| formula | system | functional | remark | ¹⁷O quadrupole coupling constant (C_Q) [MHz] |
|---|---|---|---|---|
| amorphous InGaZnO4 of low density (4.75 g/cm³) | O atom (bonded to 2 In, 1 Ga and 1 Zn at 1.87 to 2.46 Å), defect-free, quenched sample 3 | LAK on r2SCAN geometries | such values missed their lab check; a learned potential made the glass | 3.76 |